Compound; Space group; System; Functional; Result
monoclinic S1 Sc2 Se2; C2/m, No. 12; substitutional F on the Se site; hybrid DFT (HSE06); "donor level (0/+) above Ev 1.52 eV; donor level (0/+) below Ec 0.01 eV"
cubic Au3 Sb4 Y3; I-43d, No. 220; substitutional Ho on the Y site, growth conditions most conducive to defect formation; r²SCAN with HSE06 band edges; formation energy ΔEf with the Fermi level at the center of the bandgap 0.07 eV
Heusler Pd2TiAl; Fm-3m; (100) surface, ending in half a plane of Pd over TiAl; DFT (r2SCAN); surface energy 2.09 J m⁻²
rhombohedral Cd1 F6 Pd1; R-3, No. 148; native F interstitial; r²SCAN with HSE06 band edges; "unpaired-spin count for q = +1 0.00; unpaired-spin count for q = 0 1; unpaired-spin count for q = -1 0.00"